Computed values

We ran LMBJ on ordered AlAs$_{0.25}$Sb$_{0.75}$ (No. 156) and found that its hole mass (harmonic mean over directions) is 0.276 m_e.

We ran DFT (r2SCAN) on K$_{3}$RbSeTe (No. 160) (remark: doubtful) and found that its hole mass (harmonic mean over directions) is 2.346 m_e.

When Ag$_{2}$SrI$_{4}$ (No. 12) is calculated with MS1, the hole mass (harmonic mean over directions) is 0.812 m_e.

We ran DFT (PBEsol) on ZnScGaSeS$_{2}$Te (No. 1) and found that its hole mass (harmonic mean over directions) is 0.727 m_e, its shear modulus (Hill average) is 11.94 GPa, its Young's modulus (Hill average) is 31.54 GPa, its highest zone-centre vibration of the computed cell is 356.1 cm⁻¹, its energy of mixing from ZnScGaSe3Te and ZnScGaS3Te in the P1 structure is -1.644 meV/atom and its Poisson's ratio (Hill average) is 0.320.